Computed values

formula, space group, system, theory, "r_min(Re–O), charge state q = +3 [Å]", Re dopant offset from the lattice site at q = +3 [Å], "r_min(Re–O), charge state q = +2 [Å]", Re dopant offset from the lattice site at q = +2 [Å], "r_min(Re–O), charge state q = +1 [Å]", Re dopant offset from the lattice site at q = +1 [Å]
HZO, Cmmm, rhenium incorporated on the hafnium sublattice (Re_{Hf}), HSE06, 1.86, 0.00, 1.88, 0.00, 1.95, 0.00